gaseous NiCp (name: (cyclopentadienyl)nickel) was studied in binary-encounter-Bethe (BEB) theory on Hartree-Fock orbitals with an ωB97M-V threshold (remark: not checked against measurements; Hartree-Fock's electronic state may differ from DFT's), where its σ_ion (total, electron impact, 50 eV) equals 13.2 Å², its σ_ion (total, electron impact, 70 eV) equals 14.2 Å², its σ_ion (total, electron impact, 100 eV) equals 14.1 Å², its σ_ion (total, electron impact, 200 eV) equals 11.8 Å², its σ_ion (total, electron impact, 500 eV) equals 7.42 Å² and its σ_ion (total, electron impact, 1000 eV) equals 4.65 Å².
Si(GeH3)F2-H + H2O (aqueous Si-H cleavage, SiGe cluster model) (in neat water with 3 additional explicit waters, associative route) was studied in DLPNO-CCSD(T)/CBS//B3LYP-D4 plus ωB97M-V/SMD solvation (remark: this method missed its lab check), where its activation free energy at 25 °C (largest rise from the reactants or any earlier minimum) equals 76.7 kJ/mol and its common logarithm of the transition-state theory (TST) rate per bond per second in pure water at 25 °C equals -0.6.
An O atom (bonded to 2 Ga and 1 Zn; 3.14 Å from the defect) at an O vacancy (charge 0; the missing O was bonded to 3 Ga; nearest metals Ga at 1.5 Å, Ga at 1.7 Å, Ga at 2.6 Å, Ga at 3.4 Å and Zn at 3.4 Å) in amorphous 1:2:1 indium-gallium-zinc oxide was studied in r2SCAN (remark: such values missed their lab check; a learned potential made the glass), where its ¹⁷O quadrupole coupling C_Q (eQV_zz/h) equals -4.63 MHz and its EFG tensor asymmetry equals 0.83.
Within LAK on r2SCAN geometries, an H atom (neighbours Zn at 1.77 Å (which has 4 O), Zn at 2.02 Å (4 O), In at 2.41 Å (5 O); nearest O at 2.36 and 2.50 Å) at interstitial H (charge 0; as H on metal; nearest metals Zn at 1.8 Å, Zn at 2.0 Å, In at 2.4 Å, Zn at 2.6 Å and In at 3.0 Å) in amorphous 1:1:4 indium-gallium-zinc oxide (remark: a learned potential made the glass; the structure isn't a minimum in HSE06; this form is never the stable one in HSE06) is found to have an isotropic hyperfine coupling a_iso(¹H) of 563 MHz, an A_min(¹H) (hyperfine principal value of smallest magnitude) of 561 MHz, a ¹H hyperfine coupling tensor principal component (intermediate in magnitude) of 562 MHz and a strongest principal hyperfine coupling to the hydrogen-1 nucleus of 565 MHz.
Within r2SCAN+rVV10, polar orthorhombic (Pca21) ZrO2 with Mg on 3.12% of the cation sites and compensating vacancies on 1.56% of the O sites ((111) film at +3% biaxial strain, one quasi-random Zr31MgO63 cell, uniform polarization reversal with the polar and spacer layers swapping roles) (remark: not checked against measurements; the polar phase is strongly distorted) is found to have a polarization switching barrier of 17.0 meV per formula unit, a reaction energy of polarization switching, E_final − E_initial, without dopant rearrangement of 10.9 meV per formula unit, a P_sp (half the switching charge along c) of 38.1 μC/cm2 and a spontaneous polarisation normal to the film surface, P_s,⊥ of 21.4 μC/cm2.
Within DD-r2SCAN + one-dimensional multiphonon theory with HSE06 coupling, N on O's site in β-Ga2O3 (space group C2/m) (on the O site with 3 Ga neighbours at a mean 1.91 Å, net spin 0 μB at charge +3 and 1 μB at charge +2, in a metastable form at charge +3) (remark: one charge is never the lowest (negative U); a lower electronic state was found; the host also self-traps holes; the repulsion is overstated; such values missed their lab check badly, and real capture can be far faster) is found to have a σ_p(T = 300 K) for direct multiphonon capture of a hole at a defect of charge +2 of 5.7e-24 cm².
Within r2SCAN+rVV10, the reaction GeH2* → Ge* + H2(g) (elimination from an adsorbed fragment; the group's H leaves with one of its own H atoms) bridging the two atoms of one dimer (Ge and Ge) on Ge-terminated Si(001)-(2×1), clean apart from the reaction site, with Ge as the top atomic layer (slab model with a 2.36 nm² lateral cell) (remark: not checked against measurements; the surface rearranged as it relaxed) is found to have an activation energy of 1.09 eV and an E_a,rev (from adsorbed products) of 0.46 eV.
Dissolved Al in Nb4N3 (space group No. 139) (rich limits from the elemental reference phases or the onset of spontaneous vacancy formation, neglecting secondary compound phases) was studied in r2SCAN (remark: not checked against measurements), where its Nb-rich equilibrium activation enthalpy of interstitial diffusion, with its most stable site as the zero of energy equals 7.37 eV and its N-rich equilibrium activation enthalpy of interstitial diffusion, with its most stable site as the zero of energy equals 9.00 eV.